Computed values

According to PBEsol on HSE06 geometries, substitutional F on the O site complexed with a missing Ge atom in alpha-quartz germanium dioxide (P3121, trigonal) (charge 0, spin 1/2, about C1 symmetry, nucleus: Ge with 4 O at 1.73 to 1.74 Å, 4.39 Å from the atom with the most spin) (remark: the isotropic part lacks core polarization) has an isotropic ⁷³Ge hyperfine constant of 1.29 MHz and a ⁷³Ge dipolar hyperfine constant T (A∥ = a_iso + 2T) of -0.05 MHz.
According to HSE06, Cu at a substitutional site in alpha-germanium (at the measured lattice, charge 0, spin 1/2, about Cs symmetry, nucleus: Ge with 4 Ge at 2.45 to 2.48 Å, 3.95 Å from the atom with the most spin, mean of 2 alike) (remark: probably depends on the cell's size; sensitive to the k-mesh; the isotropic part lacks core polarization) has an isotropic ⁷³Ge hyperfine constant of -3.04 MHz and a ⁷³Ge dipolar hyperfine constant T (A∥ = a_iso + 2T) of -1.12 MHz.